DFT results

ScIrCu (031) (Imma) was studied in DFT (r2SCAN), where its E$_{surf}$ equals 2.00 J/m2. Within DFT (r2SCAN), Y$_{2}$Co$_{2}$In (010) (Cmmm) is found to have a r2SCAN molecular adsorption energy of H$_{2}$ of -0.09 eV. AuAlSe$_{2}$ (P4$_{2}$/m) was studied in r²SCAN+rVV10, where its calculated bandgap equals 2.85 eV. Within DFT (PBEsol), Ta$_{2}$CrB$_{2}$ (P4/mbm) is found to have a bulk elastic modulus of 298 GPa.